Computed values

When hexagonal W₂TaN₃ (P6̄m2, #187) is calculated with DFT (PBE) (remark: doubtful), the Drude plasma energy (along c) is 4.960 eV. When orthorhombic Sn₂SSe (Pmn2₁, #31) (ε_biax = +3% in the (010) plane) is calculated with rev-vdW-DF2, the calculated band gap is 0.92 eV.